* TiMoS$_4$ (#187), P$_{\mathrm{S}}$ (next to 3 Mo), 1 in 16: TPSS (remark: doubtful: it includes the strain energy of another functional's geometry) energy of substitution 1.57 eV
* PrPt4In (F-43m), Pb substituting for In, 1 in 4: PET-OMat-S (machine-learned potential) energy of substitution 0.63 eV
* ZrTiTe$_4$ (#10), Hf$_{\mathrm{Ti}}$, 1 in 4: PBE+D3(BJ) energy of substitution -0.38 eV
* CuAlGeSe$_4$ (#82), Zn$_{\mathrm{Al}}$, 1 in 5: MACE-MPA-0 (machine-learned potential) energy of substitution 0.95 eV